Calculated properties

NaLiTiTeO6 (R3) was studied in PBE0 (remark: doubtful: it includes the strain energy of another functional's geometry), where its mixing enthalpy with respect to R3 Na2TiTeO6 and R3 Li2TiTeO6 equals 0.949 meV atom⁻¹.